DFT results

DFT-PBEsol gives SrAgAuGe2 (I-4m2, #119) a bulk modulus of 77 GPa. DFT-r2SCAN predicts that SrAgTeCl (P4/nmm, #129) has a static dielectric constant of 14.5. r2SCAN+rVV10 predicts that PbGa2S2Se2 (Cccm, #66) has a hole mass (harmonic mean over directions) of 0.525 m_e. PBEsol+DMFT gives Ta2VGeSi5 (C2, #5) a largest lasting moment of a d shell in the paramagnet of 0.218 μB, a largest instantaneous moment of a d shell of 1.856 μB and a mass enhancement of the quasiparticles of 1.105. DFT-r2SCAN gives BeZn2SSe2 (Imm2, #44) a mean electronic relative permittivity of 5.850 and a long-wavelength refractive index (mean over directions) of 2.419. DFT-PBEsol gives Ti6Nb3NiPd2 (Cmmm, #65) (remark: doubtful: it relaxed to a cell whose proportions differ from the given one's by over 8%) a bulk modulus of 157 GPa. r2SCAN+D3(BJ)-ATM gives Cs2RbIrH6 (Fm-3m, #225) a mean electronic relative permittivity of 3.403, a long-wavelength refractive index (mean over directions) of 1.845 and a birefringence (extraordinary less ordinary index) of 0.000. DFT-HSE06 predicts that Sn5C4Ge (I-4) has a volume of 17.9 Å³ per atom.